Calculated properties

compound	space group	theory	remark	result
LaMg2 (100) [Fd-3m] covered by CuAu3 (100) [Pm-3m]	-	r²SCAN+rVV10	-	work of separation 3.27 J/m2; minimum distance across the interface d_min 2.56 angstrom; Φ(CuAu3) − Φ(LaMg2) 2.01 eV
ZnSiN2 (010) [Pna21] covered by Ti5Si3 (10-10) [P63/mcm]	-	r²SCAN+rVV10	-	minimum distance across the interface d_min 2.03 angstrom; interface dipole Δ -0.610 eV
monolayer Sb2Te3 on Cr(110)	-	r²SCAN+rVV10	the sheet didn't stay whole	rigid work of separation 3.71 J/m2; interlayer spacing at the contact 2.12 angstrom; contact work function 4.95 eV; ΔE_vac on adding the sheet -0.471 eV
tetragonal zirconia-structured ZrO2 (101)/V (110) interface	-	r²SCAN+rVV10	this method failed a lab check: a work of adhesion's change between two substrates	work of separation 2.61 J/m2; work of adhesion (limited to the metal's work of cohesion) 2.61 J/m2; equilibrium wetting angle θeq 96.1 °
baddeleyite-structured HfO2 (−111)/V (110) interface	-	r²SCAN+rVV10	this method failed a lab check: a work of adhesion's change between two substrates	work of separation 2.53 J/m2; work of adhesion (limited to the metal's work of cohesion) 2.53 J/m2; equilibrium wetting angle θeq 97.8 °
YGa3	#221	DFT-LDA	-	bulk modulus B0 82 GPa
AgTaO3/NaTaO3 interface, pseudomorphic on LSAT(001)	-	a dielectric-dependent hybrid + spin-orbit coupling	this method failed a lab check: barrier for electrons	band offset CBM(NaTaO3) − CBM(AgTaO3) 0.310 eV
Pt (100) [Fm-3m] deposited on ZrCoBi (100) [F-43m]	-	r²SCAN+rVV10 with HSE06 band edges	this method failed a lab check: a barrier's change between two metals on one substrate	electron barrier height 0.488 eV; hole barrier height 0.808 eV
CuAlS2 (101) [I-42d] covered by BN (0001) [P63/mmc]	-	r²SCAN+rVV10	-	work of separation 0.261 J/m2; minimum distance across the interface d_min 3.13 angstrom; interface dipole Δ -0.253 eV
Sc5Co2Bi	#123	r²SCAN+rVV10	-	volumetric mass density 5.82 g/cm3; energy relative to competing phases 15 meV/atom; atomization energy per atom 4.59 eV per atom; Fermi-level density of states 0.36 per eV per atom
Ba5Ta4O15 (0001) [P-3m1]/CsF (100) [Fm-3m] interface	-	r²SCAN+rVV10 with HSE06 band edges	-	band offset VBM(Ba5Ta4O15) − VBM(CsF) 1.65 eV; band offset CBM(Ba5Ta4O15) − CBM(CsF) -1.35 eV
HgF2 (111) [Fm-3m] covered by Sb (0001) [R-3m]	-	r²SCAN+rVV10	-	minimum distance across the interface d_min 2.02 angstrom; interface dipole Δ -1.43 eV
HfB12 (100) [Fm-3m] covered by Ba3SnO (110) [Pm-3m]	-	r²SCAN+rVV10	-	work of separation 1.32 J/m2; minimum distance across the interface d_min 2.56 angstrom; Φ(Ba3SnO) − Φ(HfB12) -2.84 eV
TiRe (110) [Pm-3m] covered by K (110) [Im-3m]	-	r²SCAN+rVV10	-	work of separation 1.11 J/m2; minimum distance across the interface d_min 3.17 angstrom; Φ(K) − Φ(TiRe) -2.41 eV
V2B3 (010) [Cmcm] covered by VB2 (10-12) [P6/mmm]	-	r²SCAN+rVV10	-	work of separation 5.89 J/m2; minimum distance across the interface d_min 2.24 angstrom; Φ(VB2) − Φ(V2B3) -0.251 eV
Ga/GaP (100) stack	-	r²SCAN with HSE06 band edges	this method failed a lab check: a barrier's change between two contacts on one III–V crystal; this method failed a lab check: a barrier's change between two nitrides or other such compounds on Si or Ge	electron barrier height 1.30 eV; hole barrier height 0.935 eV